{"formula": "Ni2 Sb1 Sn1 Zr2", "sg": "I-42d, No. 122", "xc": "r²SCAN", "resistivity times mean free path along worst axis [×10⁻¹⁶ Ω m²]": 20.8}
{"formula": "Co4AmO8", "sg": "C2/m", "xc": "r2SCAN+U", "resistivity times mean free path along worst axis [×10⁻¹⁶ Ω m²]": 145, "spin polarisation of current [%]": 98}
{"formula": "Ag1 Mg2 Zn3", "sg": "R-3m, No. 166", "xc": "r²SCAN", "resistivity times mean free path along worst axis [×10⁻¹⁶ Ω m²]": 13.7}
{"formula": "Re6RhPt", "sg": "P-6m2", "xc": "r²SCAN", "resistivity times mean free path along worst axis [×10⁻¹⁶ Ω m²]": 12.7}